Simulation summary

According to PBEsol on HSE06 geometries, a vacancy of O next to interstitial H in ZrSiO4 [I41/amd] (charge 0, spin 1/2, about Cs symmetry, nucleus: Zr with 7 O at 2.09 to 2.30 Å and 1 H at 2.36 Å, 3.76 Å from the atom with the most spin) (remark: hardly checked against measurements for such a metal; this charge is never the stable one; the orbital term is left out, and may be large; the isotropic part lacks core polarization) has an axial ⁹¹Zr hyperfine coupling b (A∥ = a + 2b) of 8.90 MHz.
According to r²SCAN on HSE06 geometries, Y_Zr-H_i in ZrHfO4 [No. 7] (polar orthorhombic phase, Hf and Zr in alternate (001) planes, charge -1, spin 1/2, about C1 symmetry, nucleus: Zr with 7 O at 2.04 to 2.31 Å, 3.55 Å from the atom with the most spin) (remark: hardly checked against measurements for such a metal; this charge is never the stable one; the orbital term is left out, and may be large; the isotropic part lacks core polarization; in a test radical the isotropic part was over 25% off the all-electron value) has an axial ⁹¹Zr hyperfine coupling b (A∥ = a + 2b) of -0.67 MHz.
According to PBEsol on HSE06 geometries, a Ca_Zr center in m-ZrO2 (charge -1, spin 1/2, about C1 symmetry, nucleus: Zr with 7 O at 2.03 to 2.31 Å, 4.55 Å from the atom with the most spin) (remark: this charge is never the stable one; the isotropic part lacks core polarization) has an axial ⁹¹Zr hyperfine coupling b (A∥ = a + 2b) of -0.44 MHz.
According to PBEsol on HSE06 geometries, La_Al-Zr_Al in alpha-Al2O3 [No. 167] (charge 0, spin 1/2, about C3 symmetry, nucleus: Zr with 6 O at 2.08 to 2.13 Å, part of the defect and with the most spin) (remark: hardly checked against measurements for such a metal; the orbital term is left out, and may be large; the isotropic part lacks core polarization) has an axial ⁹¹Zr hyperfine coupling b (A∥ = a + 2b) of -18.6 MHz.
According to HSE06 hybrid DFT, a Zr_Ga center in ZB GaAs (charge 0, spin 1/2, about D2 symmetry, nucleus: Zr with 4 As at 2.61 Å, part of the defect and with the most spin) (remark: hardly checked against measurements for such a metal; the orbital term is left out, and may be large; the isotropic part lacks core polarization) has an axial ⁹¹Zr hyperfine coupling b (A∥ = a + 2b) of 16.6 MHz.
At the r²SCAN on HSE06 geometries level, Zr on Mg's site in MgO [Fm-3m] (charge +1, spin 1/2, about D4h symmetry, nucleus: Zr with 6 O at 2.10 to 2.18 Å, part of the defect and with the most spin) (remark: hardly checked against measurements for such a metal; the orbital term is left out, and may be large; the isotropic part lacks core polarization; in a test radical the isotropic part was over 25% off the all-electron value) shows an axial ⁹¹Zr hyperfine coupling b (A∥ = a + 2b) of 23.0 MHz.